Computed values

r2SCAN+rVV10 predicts that one triplet O2 molecule in densified amorphous SiO2 (at one cell's bottleneck, in a ring of 8 Si and 8 O atoms, centred 1.65 Å from the nearest atom of the undisturbed glass, closest contact O to O 2.43 Å, at the transition state) (remark: the glass is a bond-switching model; the search can miss sites where the gas takes an electron or reacts) has an ω$_{harm}$ of the guest (highest mode, fixed host) of 1610 cm^-1, a 2nd highest guest harmonic frequency in the frozen-host approximation of 310 cm^-1, a 3rd highest harmonic vibrational wavenumber of the guest in the rigid glass of 300 cm^-1, a 4th highest harmonic vibrational wavenumber of the guest in the rigid glass of 210 cm^-1 and a 5th highest harmonic vibrational wavenumber of the guest in the rigid glass of 140 cm^-1.

r2SCAN+rVV10 gives one N2 molecule in SiO$_2$ glass with six Si atoms per OH group (represented by Si$_{36}$O$_{75}$H$_6$) (static, min.-energy site, 1 cell, d(center–nearest atom) = 3.23 Å in pristine glass, min. contact d(N···O) = 3.16 Å) (remark: the glass is a bond-switching model) an ω$_{harm}$ of the guest (highest mode, fixed host) of 2490 cm^-1, a 2nd highest guest harmonic frequency in the frozen-host approximation of 110 cm^-1, a 3rd highest harmonic vibrational wavenumber of the guest in the rigid glass of 100 cm^-1, a 4th highest harmonic vibrational wavenumber of the guest in the rigid glass of 80 cm^-1, a 5th highest harmonic vibrational wavenumber of the guest in the rigid glass of 60 cm^-1 and a 6th highest harmonic vibrational wavenumber of the guest in the rigid glass of 50 cm^-1.

r2SCAN+rVV10 predicts that one CH4 molecule in low-k organosilicate glass (SiCOH) with a 2:3 CH3:Si ratio (Si$_{27}$C$_{18}$O$_{45}$H$_{54}$ supercell) (TS structure, migration bottleneck in one model cell, d(center–nearest atom) = 1.69 Å in the pristine glass, shortest contact r(H···H) = 2.03 Å) (remark: the glass is a bond-switching model) has a 7th highest harmonic vibrational wavenumber of the guest in the rigid glass of 1340 cm^-1, a 8th highest harmonic vibrational wavenumber of the guest in the rigid glass of 1320 cm^-1, a 9th highest harmonic vibrational wavenumber of the guest in the rigid glass of 1310 cm^-1, a 10th highest harmonic vibrational wavenumber of the guest in the rigid glass of 410 cm^-1, a 11th highest harmonic vibrational wavenumber of the guest in the rigid glass of 260 cm^-1 and a 12th highest harmonic vibrational wavenumber of the guest in the rigid glass of 220 cm^-1.

r2SCAN+rVV10 gives one He atom in amorphous ZrO2 (at one cell's lowest site, centred 2.38 Å from the nearest atom of the undisturbed glass, closest contact He to O 2.45 Å, at rest) (remark: a learned potential made the glass) an ω$_{harm}$ of the guest (highest mode, fixed host) of 380 cm^-1, a 2nd highest guest harmonic frequency in the frozen-host approximation of 270 cm^-1 and a 3rd highest harmonic vibrational wavenumber of the guest in the rigid glass of 190 cm^-1.

r2SCAN+rVV10 gives one NH3 molecule in Si$_4$O$_5$N$_2$ in non-crystalline form (static, min.-energy site, 1 cell, d(center–nearest atom) = 2.4 Å in pristine glass, min. contact d(N···Si) = 2.04 Å) (remark: a learned potential made the glass) a 7th highest harmonic vibrational wavenumber of the guest in the rigid glass of 770 cm^-1, a 8th highest harmonic vibrational wavenumber of the guest in the rigid glass of 750 cm^-1, a 9th highest harmonic vibrational wavenumber of the guest in the rigid glass of 370 cm^-1, a 10th highest harmonic vibrational wavenumber of the guest in the rigid glass of 310 cm^-1, a 11th highest harmonic vibrational wavenumber of the guest in the rigid glass of 250 cm^-1 and a 12th highest harmonic vibrational wavenumber of the guest in the rigid glass of 210 cm^-1.

r2SCAN+rVV10 gives one triplet O2 molecule in a-C:H (36 at.% H, C$_{96}$H$_{54}$) (guest at the saddle point, in the migration bottleneck of one glass model, centred 1.8 Å from the nearest atom before gas insertion, tightest contact O to H 1.86 Å) (remark: the glass is a bond-switching model; the search can miss sites where the gas takes an electron or reacts; another electronic state may be lower; a lower path may be missing) an ω$_{harm}$ of the guest (highest mode, fixed host) of 1380 cm^-1, a 2nd highest guest harmonic frequency in the frozen-host approximation of 310 cm^-1, a 3rd highest harmonic vibrational wavenumber of the guest in the rigid glass of 280 cm^-1, a 4th highest harmonic vibrational wavenumber of the guest in the rigid glass of 200 cm^-1 and a 5th highest harmonic vibrational wavenumber of the guest in the rigid glass of 190 cm^-1.

r2SCAN+rVV10 predicts that one CO molecule in organosilicate glass (SiCOH) with one methyl group to each Si (modelled as Si22C22O33H66) (at one cell's lowest site, centred 2.31 Å from the nearest atom of the undisturbed glass, closest contact O to H 2.62 Å, at rest) (remark: the glass is a bond-switching model) has an ω$_{harm}$ of the guest (highest mode, fixed host) of 2170 cm^-1, a 2nd highest guest harmonic frequency in the frozen-host approximation of 140 cm^-1, a 3rd highest harmonic vibrational wavenumber of the guest in the rigid glass of 90 cm^-1, a 4th highest harmonic vibrational wavenumber of the guest in the rigid glass of 80 cm^-1, a 5th highest harmonic vibrational wavenumber of the guest in the rigid glass of 50 cm^-1 and a 6th highest harmonic vibrational wavenumber of the guest in the rigid glass of 40 cm^-1.

r2SCAN+rVV10 gives one Kr atom in amorphous Si$_{28}$B$_6$P$_4$O$_{75}$ (BPSG, 3 B : 2 P : 14 Si) (transition state at the bottleneck of one simulation cell, in a ring of 5 Si, 1 B, 1 P and 7 O atoms, centered 2.05 Å from the nearest atom of the unperturbed glass, shortest contact Kr–O 2.66 Å) (remark: the glass is a bond-switching model) an ω$_{harm}$ of the guest (highest mode, fixed host) of 190 cm^-1 and a 2nd highest guest harmonic frequency in the frozen-host approximation of 150 cm^-1.

r2SCAN+rVV10 gives one N2 molecule in hydrogenated amorphous silicon carbide (SiC:H) with 42% H (modelled as Si40C44H60) (at one cell's lowest site, centred 2.9 Å from the nearest atom of the undisturbed glass, closest contact N to H 2.61 Å, at rest) (remark: the glass is a bond-switching model) an ω$_{harm}$ of the guest (highest mode, fixed host) of 2480 cm^-1, a 2nd highest guest harmonic frequency in the frozen-host approximation of 100 cm^-1, a 3rd highest harmonic vibrational wavenumber of the guest in the rigid glass of 80 cm^-1, a 4th highest harmonic vibrational wavenumber of the guest in the rigid glass of 60 cm^-1, a 5th highest harmonic vibrational wavenumber of the guest in the rigid glass of 50 cm^-1 and a 6th highest harmonic vibrational wavenumber of the guest in the rigid glass of 50 cm^-1.

r2SCAN+rVV10 predicts that one H2 molecule in Si$_3$N$_4$ in non-crystalline form (static, min.-energy site, 1 cell, d(center–nearest atom) = 2.47 Å in pristine glass, min. contact d(H···Si) = 2.44 Å) (remark: a learned potential made the glass; for the intact gas, which may also react with the glass) has an ω$_{harm}$ of the guest (highest mode, fixed host) of 4280 cm^-1, a 2nd highest guest harmonic frequency in the frozen-host approximation of 590 cm^-1, a 3rd highest harmonic vibrational wavenumber of the guest in the rigid glass of 540 cm^-1, a 4th highest harmonic vibrational wavenumber of the guest in the rigid glass of 520 cm^-1, a 5th highest harmonic vibrational wavenumber of the guest in the rigid glass of 240 cm^-1 and a 6th highest harmonic vibrational wavenumber of the guest in the rigid glass of 180 cm^-1.

r2SCAN+rVV10 gives one N2 molecule in bridged organosilica glass (SiCOH) with 25% CH$_2$ and 75% O bridges (simulated as Si$_{32}$C$_{16}$O$_{48}$H$_{32}$) (static, min.-energy site, 1 cell, d(center–nearest atom) = 2.76 Å in pristine glass, min. contact d(N···H) = 2.59 Å) (remark: the glass is a bond-switching model) an ω$_{harm}$ of the guest (highest mode, fixed host) of 2490 cm^-1, a 2nd highest guest harmonic frequency in the frozen-host approximation of 100 cm^-1, a 3rd highest harmonic vibrational wavenumber of the guest in the rigid glass of 90 cm^-1, a 4th highest harmonic vibrational wavenumber of the guest in the rigid glass of 70 cm^-1, a 5th highest harmonic vibrational wavenumber of the guest in the rigid glass of 60 cm^-1 and a 6th highest harmonic vibrational wavenumber of the guest in the rigid glass of 30 cm^-1.

r2SCAN+rVV10 predicts that one Ne atom in amorphous SiBCN network in which 8% of the atoms are hydrogen (simulation cell Si$_{28}$B$_{24}$N$_{54}$C$_8$H$_{10}$) (static, min.-energy site, 1 cell, d(center–nearest atom) = 2.4 Å in pristine glass, min. contact d(Ne···H) = 2.42 Å) (remark: the glass is a bond-switching model) has an ω$_{harm}$ of the guest (highest mode, fixed host) of 90 cm^-1, a 2nd highest guest harmonic frequency in the frozen-host approximation of 60 cm^-1 and a 3rd highest harmonic vibrational wavenumber of the guest in the rigid glass of 40 cm^-1.